a-InGaZnO4 surface, OH coverage 6.9 nm⁻², reaction O-W(NtBu)2(NMe2)* + H2O → O-W(NtBu)2(OH)* + HNMe2 (co-reactant's ligand exchange; following O-H* + W(NtBu)2(NMe2)2 → O-W(NtBu)2(NMe2)* + HNMe2; the grafted W is bonded to one O and one OH of the surface), 1.16 nm² cell | r2SCAN+rVV10 (remark: one patch of a glass that a learned potential made) | length of the newly formed W-O bond in the product 1.99 Å
methylated amorphous SiO2 with 2.8 Si-CH3/nm² and 1.4 OH/nm² (model of SiOCH), reaction WF6 → WF5* + F* (opening one of the surface's Si-O bonds), 1.45 nm² cell | r2SCAN+rVV10 (remark: one patch of a glass that a learned potential made; the slab may have a lower form) | W–O bond length of the newly formed bond in the product 1.84 Å | F–Si bond length of the newly formed bond in the product 1.58 Å
amorphous HfO2 with 6.7×10¹⁴ OH/cm², reaction WCl5 → WCl4* + Cl*, 1.19 nm² cell | r2SCAN+rVV10 (remark: one patch of a glass that a learned potential made; other bonds change too) | W–O bond length of the newly formed bond in the product 1.70 Å | Cl–Hf bond length of the newly formed bond in the product 2.56 Å